Task: estimate the PBEsol result for a (010)-oriented Zr3S surface (Cmcm, orthorhombic) (15.0 Å film).
Answer: WF 4.01 eV

Q: What does HSE06 give for a neutral vacancy on the tin sublattice (site 2 of 5) in Sn5Ge9 (Cm, monoclinic) (42-atom cell, Ge-rich) (remark: doubtful: it includes the strain energy of another functional's geometry)?
A: The E_f is 3.08 eV.

Task: estimate the PBEsol result for a (10-10)-oriented BaPt2In surface (P6_3/mmc, hexagonal) (4.0 Å film).
Answer: calculated band gap 0.00 eV

Q: What does r²SCAN+rVV10 give for P substituting for O (site 2 of 2) in Sc3AlO6 (R-3) (1 in 24)?
A: The total magnetic moment per cell is 1 Bohr magnetons and the largest single-site spin moment (m_max) is 0.452 Bohr magnetons.